Computed values

Q: What does LDA against the same structure give for zinc titanium nitride (P3m1) (compare: structure)?
A: The LDA energy relative to the lower-energy structure reported for its trial is -1 meV/atom.

Q: What does LDA against the same structure give for NaSbO3 (R-3c) (compare: structure)?
A: The LDA energy relative to the lower-energy structure reported for its trial is 53 meV/atom.

Task: estimate the LDA against the same structure result for Ba2CrPaO6 (P4/mbm) (compare: structure).
Answer: LDA energy relative to the lower-energy structure reported for its trial 45 meV/atom